1. zirconium copper germanide Zr₃Cu₄Ge₂ [P31m], platinum at the copper position (PtCu) (9-fold site), 1-in-12 replacement: r2SCAN substitution energy -1.28 eV
2. sodium silver lead chloride Na₂AgPbCl₆ [R3], magnesium at the sodium position (MgNa) (site 1 of 2), 1-in-8 replacement: HSE06 (remark: doubtful: it includes the strain energy of another functional's geometry) substitution energy -2.09 eV
3. titanium gallium phosphide Ti₆Ga₂P [P6̄2m], zirconium at the titanium position (ZrTi) (12-fold site), 1-in-18 replacement: r2SCAN substitution energy 0.54 eV
4. L10 VRh, cobalt at the rhodium position (Co_Rh), 1-in-16 replacement: HSE06 (remark: doubtful: the cells may differ in a second way, such as a distortion that only some of them made, so their differences needn't come from the stated change) substitution energy 1.10 eV
5. trirutile MgBi₂O₆, zirconium at the bismuth position (ZrBi), 1-in-8 replacement: HSE06 substitution energy -5.76 eV
6. barium titanium oxide BaTiO₃ [C222₁], magnesium at the barium position (MgBa) (site 1 of 2), 1-in-6 replacement: HSE06 (remark: doubtful: it includes the strain energy of another functional's geometry) substitution energy 2.16 eV
7. NaY2AgSe4 [P2/m], Co substituting for Ag, 1 in 4: PET-OMat-S (machine-learned potential) substitution energy 1.08 eV
8. Rb2NaMgF6 [Fm-3m], Sc substituting for Mg, 1 in 4: PBEsol substitution energy -6.03 eV
9. ZrTa3Nb4 [P4/mmm], Na substituting for Zr, 1 in 4: r2SCAN+SOC (remark: doubtful: it includes the strain energy of another functional's geometry) substitution energy 2.61 eV
10. hafnium palladium silicide Hf₂PdSi₂ [P4/mbm], zirconium at the hafnium position (ZrHf), 1-in-12 replacement: PET-OMAD-S (machine-learned potential) substitution energy -0.23 eV
11. silver mercury thallium sulfide AgHg₂TlS₄ [I4̄2m], aluminum at the mercury position (AlHg), 1-in-8 replacement: r2SCAN+rVV10 substitution energy -2.14 eV
12. LiVSe2 [R3m], Mg substituting for V, 1 in 7: MS-B86bl (remark: doubtful: it includes the strain energy of another functional's geometry) substitution energy -1.08 eV